Task: estimate the r2SCAN50 result for ordered In₀.₅Al₁.₅AsBi (space group #156).
Answer: calculated band-gap energy 1.2 eV

Task: estimate the PET-OMAD-S (machine-learned potential) result for Mg2Sn5S5Se2 (space group R3m).
Answer: cell volume per atom 23 Å³/atom

Q: What does r2SCAN+rVV10 give for WSn₃S₆Se₂ (space group #6) (remark: doubtful: it includes the strain energy of another functional's geometry)?
A: The ΔEf is -0.5 eV/atom.

Q: What does LDA give for Pd₂Zn₃ (space group #164) ((0001) in-plane biaxial strain of +2%)?
A: The near-Fermi-level density of states (DOS, window half-width ≈ 0.2 eV) is 0.366 states/eV per atom, the strain energy per atom is 8.598 meV/atom and the average in-plane stress (tensile positive) is 4.629 GPa.